Compound & Symmetry & System & Functional & Average distance from each atom to its closest neighbor [Å] & Separation of the film's two opposite outermost atomic planes [Å] & Shortest interatomic contact [Å] \\
\hline
Au2 Mg4 Ni1 (10-10) surface & R-3m, No. 166 & 5.2 Å thick & DFT (r2SCAN) & 2.611 & 4.058 & 2.503 \\